DFT-r2SCAN predicts that Sn replacing Hf (Sn_Hf) (site 4 of 5) in rhombohedral Hf5TiNbN7 (R3m) (6.67% Sn substitution) has a density of electronic states g(E) within roughly 0.4 eV on either side of the Fermi level of 0.314 states/eV per atom.
DFT-r2SCAN predicts that hexagonal Pd2InGa (P63/mmc) has a density of electronic states g(E) within roughly 0.4 eV on either side of the Fermi level of 0.288 states/eV per atom.
v2-sregTM gives a neutral Ir-on-Ga antisite defect (Ir_Ga) in tetragonal Sr2Ir2GaSi (P4mm) (24-atom host supercell) a density of electronic states g(E) within roughly 0.4 eV on either side of the Fermi level of 0.441 states/eV per atom.
DFT-HSE06 gives L21 CeCu2In a density of electronic states g(E) within roughly 0.4 eV on either side of the Fermi level of 0.298 states/eV per atom.
BEEF-vdW predicts that Cd replacing Al (Cd_Al) (site 1 of 2) in tetragonal Hf12TiAl3 (P4/mmm) (site fraction 1/6) has a density of electronic states g(E) within roughly 0.4 eV on either side of the Fermi level of 1.012 states/eV per atom.
r²SCAN+SOC predicts that Mo substituting for V in Nb2V3Al (R-3m) (1 in 12) has a density of electronic states g(E) within roughly 0.4 eV on either side of the Fermi level of 0.992 states/eV per atom.
DFT (LDA) predicts that rhombohedral BiSbAs2 (R3m) has a density of electronic states g(E) within roughly 0.4 eV on either side of the Fermi level of 0.202 states/eV per atom.
r²SCAN+D3(BJ)-ATM gives Sc substituting for Mo (site 2 of 2) in WTiMo2S8 (Pmm2) (1 in 4) a density of electronic states g(E) within roughly 0.4 eV on either side of the Fermi level of 0.249 states/eV per atom.
vdW-DF3-opt1 predicts that Nb3CN2 (Cmc21) has a density of electronic states g(E) within roughly 0.4 eV on either side of the Fermi level of 0.353 states/eV per atom.
rVV10 predicts that a neutral Nb-on-Te antisite defect (Nb_Te) (site 4 of 8) in trigonal NbW2MoTe8 (P3m1) (36-atom host supercell) has a density of electronic states g(E) within roughly 0.4 eV on either side of the Fermi level of 0.363 states/eV per atom.
DFT-r2SCAN predicts that a neutral Ir-site vacancy (V_Ir) (next to 8 Al and 2 Pt) in tetragonal Ir2PtCuAl8 (P422) (24-atom host supercell) has a density of electronic states g(E) within roughly 0.4 eV on either side of the Fermi level of 0.371 states/eV per atom.
DFT-r2SCAN predicts that Cd replacing In (Cd_In) in tetragonal Rh2InSi (P4/mmm) (site fraction 1/8) has a density of electronic states g(E) within roughly 0.4 eV on either side of the Fermi level of 0.279 states/eV per atom.
SOGGA gives monoclinic Hf3ZrN2 (C2/m) a density of electronic states g(E) within roughly 0.4 eV on either side of the Fermi level of 0.696 states/eV per atom.
HSEsol predicts that Pb replacing In (Pb_In) in rhombohedral Ba3InO (R-3m) (site fraction 1/7) has a density of electronic states g(E) within roughly 0.4 eV on either side of the Fermi level of 0.632 states/eV per atom.
DFT-r2SCAN gives orthorhombic Sr5Tl3 (Fmmm) a density of electronic states g(E) within roughly 0.4 eV on either side of the Fermi level of 1.018 states/eV per atom.
DFT-r2SCAN gives S replacing N (S_N) (site 2 of 2) in monoclinic TaNbN (Cm) (11.1% S substitution) a density of electronic states g(E) within roughly 0.4 eV on either side of the Fermi level of 0.466 states/eV per atom.
DFT-PBEsol gives Sn replacing Ru (Sn_Ru) in cubic Ru4Cu3O12 (Im-3) (25% Sn substitution) a density of electronic states g(E) within roughly 0.4 eV on either side of the Fermi level of 0.624 states/eV per atom.
r²SCAN+SOC predicts that a neutral native N interstitial (N_i) in trigonal HfZrTi4N6 (P3m1) (48-atom host supercell) has a density of electronic states g(E) within roughly 0.4 eV on either side of the Fermi level of 0.367 states/eV per atom.
DFT-r2SCAN predicts that rhombohedral CrSn4Se8 (R-3m) has a density of electronic states g(E) within roughly 0.4 eV on either side of the Fermi level of 0.271 states/eV per atom, an electron spin polarization in an energy window around EF of 22.41 % and a largest atomic spin magnetic moment of 3.302 μB.
mBEEF predicts that orthorhombic La3Pd2Pt2Ga4 (Immm) has a density of electronic states g(E) within roughly 0.4 eV on either side of the Fermi level of 0.652 states/eV per atom.
rVV10 gives Sn substituting for Bi (site 2 of 2) in Bi3Se4 (R-3m) (1 in 12) a density of electronic states g(E) within roughly 0.4 eV on either side of the Fermi level of 0.362 states/eV per atom.
r²SCAN+SOC gives Ge replacing Pt (Ge_Pt) in hexagonal Pt2Sn3 (P63/mmc) (6.25% Ge substitution) a density of electronic states g(E) within roughly 0.4 eV on either side of the Fermi level of 0.311 states/eV per atom.
rev-vdW-DF2 predicts that BaCu4As2 (R-3m) has a density of electronic states g(E) within roughly 0.4 eV on either side of the Fermi level of 0.284 states/eV per atom.
v2-sregTM gives In replacing Ru (In_Ru) in tetragonal Ru2Al3 (I4/mmm) (site fraction 1/10) a density of electronic states g(E) within roughly 0.4 eV on either side of the Fermi level of 0.288 states/eV per atom.
BEEF-vdW predicts that a neutral Ge-on-Al antisite in Co2AlGe (Fm-3m) (32-atom cell) has a density of electronic states g(E) within roughly 0.4 eV on either side of the Fermi level of 0.435 states/eV per atom, an electron spin polarization in an energy window around EF of 16.94 %, a net spin magnetization integrated over the cell of 10.53 μB and a largest atomic spin magnetic moment of 0.700 μB.
N12 predicts that Rh replacing Al (Rh_Al) in Ti2AlN MAX phase (12.5% Rh substitution) has a density of electronic states g(E) within roughly 0.4 eV on either side of the Fermi level of 0.494 states/eV per atom.
DFT-r2SCAN predicts that a neutral Si interstitial in Hf3Co2NiSi3 (P3m1) (36-atom cell) has a density of electronic states g(E) within roughly 0.4 eV on either side of the Fermi level of 0.486 states/eV per atom.
DFT-r2SCAN gives Ti2RuNiGe2 (Pmn21) a density of electronic states g(E) within roughly 0.4 eV on either side of the Fermi level of 0.634 states/eV per atom.
DFT-r2SCAN predicts that Ta replacing Hf (Ta_Hf) in cubic HfMoCr4 (F-43m) (site fraction 1/4) has a density of electronic states g(E) within roughly 0.4 eV on either side of the Fermi level of 1.051 states/eV per atom.
optB88-vdW predicts that HfZr3Sb2P2 (P3m1) has a density of electronic states g(E) within roughly 0.4 eV on either side of the Fermi level of 0.317 states/eV per atom.
DFT-HSE06 predicts that Hf replacing Nb (Hf_Nb) in tetragonal Nb2IrRh (P4/mmm) (site fraction 1/16) has a density of electronic states g(E) within roughly 0.4 eV on either side of the Fermi level of 0.635 states/eV per atom.
DFT-HSE06 gives Mn replacing Mo (Mn_Mo) in trigonal Ta5Mo (P-3m1) (site fraction 1/6) a density of electronic states g(E) within roughly 0.4 eV on either side of the Fermi level of 0.842 states/eV per atom.